First-principles data

Task: estimate the transition-state theory on HSE06-D3(BJ)//r2SCAN+rVV10 with a ωB97M-V cluster correction result for the etch step (*Si)3Si• + IF5(g) → (*Si)3SiF + IF4(g) (the dangling bond taking F from IF5) on Si(111):F with one F per top Si (A = 1.15 nm² per surface cell) (remark: r2SCAN+rVV10 missed its lab check on barriers; semilocal DFT tends to lower or remove radicals' barriers).
Answer: log10 r (r in s⁻¹ per free site) from the gas phase at 1 Torr, 25 °C 0.5, log10 r (r in s⁻¹ per free site) from the gas phase at 1 Torr, 250 °C 1.2, log10 r (r in s⁻¹ per free site) from the gas phase at 1 Torr, 600 °C 1.7, log10(k/s⁻¹) from the adsorbed state at 25 °C 6.5, log10(k/s⁻¹) from the adsorbed state at 250 °C 9.2 and log10(k/s⁻¹) from the adsorbed state at 600 °C 10.7